silanol-terminated SiO₂ (α-cristobalite, (101) face) with 4.9 single ≡Si–OH sites per nm², C atom (in C3H9O3Si; bonded to 3 H and O) of the adsorbed product of the step O-SiMe3* + O3 → O-SiMe2(OOOMe)* (earlier: SiMe3(NMe2) binds at O-H and loses NMe2 as HNMe2), θ = 0.61 nm⁻²
functional: r²SCAN ΔSCF on r²SCAN+rVV10 geometries
remark: its lab check passed, but had no case like this; the product may have lower forms
C 1s core-electron binding energy (CEBE) from the adsorbate-free substrate's vacuum level on a scale anchored to one measured line: 292.51 eV